Computed values

| Crystal | Space group | Functional | Result |
|---|---|---|---|
| trigonal Ta₃Fe₈Ga | P3m1 | r2SCAN | ρ_calc 11.11 g/cc; energy relative to competing phases 60 meV/atom; crystal binding energy relative to isolated atoms 5.40 eV/atom; N(EF) 0.56 per eV per atom |
| orthorhombic MgTi₄N₅ | Immm | r2SCAN | ρ_calc 4.99 g/cc; energy relative to competing phases 7 meV/atom; crystal binding energy relative to isolated atoms 6.24 eV/atom; N(EF) 0.30 per eV per atom |
| anti-Ruddlesden-Popper Ca₄Sb₂O | - | r2SCAN+rVV10 | ρ_calc 3.95 g/cc; energy relative to competing phases -74 meV/atom; crystal binding energy relative to isolated atoms 4.35 eV/atom |
| monoclinic AcVO₄ | P2₁/c | r2SCAN+U | ρ_calc 6.34 g/cc; energy relative to competing phases -266 meV/atom |